MACE-MPA-0 (machine-learned potential) gives the (100) surface of orthorhombic ScNiSn (Pnma, orthorhombic) (d_slab = 6.6 Å) a specific surface energy of 1.33 J m-2.
rVV10 gives the (110) surface of cubic MgZrPd2 (Fm-3m, cubic) (d_slab = 11.4 Å) (remark: doubtful: it includes the strain energy of another functional's geometry) a specific surface energy of 1.50 J m-2.
N12-SX gives the (110) surface of rock salt radium oxide (d_slab = 4.0 Å) (remark: doubtful: it includes the strain energy of another functional's geometry) a specific surface energy of 0.39 J m-2.
r2SCAN+rVV10 gives the (110) surface of Ti2RuNiSb2 (I-42d) (8.5 Å film) a specific surface energy of 1.94 J m-2.